Computed values

Crystal, Space group, System, Theory, Hole mass (harmonic mean over directions) [m_e]
hexagonal Li3P, P63/mmc, -1% biaxial strain in the (11-20) plane, DFT-PBE, 0.641